Simulation summary

EuBrCl [Pnma] by r2SCAN+rVV10 shifted to the HSE06 gap → index of refraction for a-polarized light (589 nm) 1.95, refractive index nb at 589 nm 1.96, index of refraction along c at a wavelength of 589 nm 1.94
K3Ac3ZrS8 [R-3m] by r2SCAN+rVV10 shifted to the HSE06 gap → ordinary-ray index of refraction at a wavelength of 589 nm 2.33, index of refraction along c at a wavelength of 589 nm 2.13
NaCoFeF6 [P-31c] by r2SCAN+U shifted to the HSE06 gap → ordinary-ray index of refraction at a wavelength of 589 nm 1.53, index of refraction along c at a wavelength of 589 nm 1.48
Ca3GeBr2 [Immm] by r2SCAN+rVV10 shifted to the HSE06 gap → index of refraction for a-polarized light (589 nm) 2.65, refractive index nb at 589 nm 3.30, index of refraction along c at a wavelength of 589 nm 3.26